formula; symmetry; theory; remark; mixing enthalpy with respect to Fm-3m NbNi2Ga and Fm-3m HfNi2Ga [meV/atom]
Ga3Ni6Nb2Hf; Immm, orthorhombic; HISS; doubtful: the cell and its end members may not have kept one structure; -2.973